Calculated properties

crystal  symmetry  case  functional  result
In4GaAs5  I-4  (100) surface, 4.7 Å film  MS0  E_vac − E_F 4.36 eV
ordered BeSe₀.₅Te₀.₅  I4̄2d  -  SevenNet-l3i5 (machine-learned potential)  E_form -0.57 eV per atom
Ti₅NiGa₄  P4/mmm  -  PBEsol  near-Fermi-level density of states (DOS, window half-width ≈ 0.2 eV) 0.771 states/eV per atom
Zr₂Ge  I4/mmm  -  PBEsol  volume 19.4 Å³ per atom
Ga₂AlPAs₂  C2  Pb incorporated on the Ga sublattice (next to 3 As and 1 P), 1 in 12  r2SCAN  unit-cell parameter a 5.640 Å; b lattice parameter 16.92 Å; lattice parameter c 5.651 Å; average distance from the impurity site to the 4 nearest atoms 2.713 Å; volumetric strain based on volume per atom 2.454 %
BaAlGe  P63/mmc  Rb substituting for Ba (site 1 of 2), 1 in 16  r2SCAN  substitution energy E_sub 1.42 eV
MnFe2  Fmmm  -  WC  near-Fermi-level density of states (DOS, window half-width ≈ 0.2 eV) 1.165 states/eV per atom; mean Fermi velocity ⟨v_F⟩ 3.132 10⁵ m/s; spin polarization around the Fermi energy 42.68 %; maximum local spin moment 2.058 μB
ordered Hf₀.₂₅Zr₀.₇₅CoNiIn  P4̄3m  -  HSE12s  near-Fermi-level density of states (DOS, window half-width ≈ 0.4 eV) 0.234 states/eV per atom; spin polarization around the Fermi energy 15.65 %; maximum local spin moment 1.875 μB; excess enthalpy over a mechanical mixture of F4̄3m HfCoNiIn and F4̄3m ZrCoNiIn 0.182 meV atom⁻¹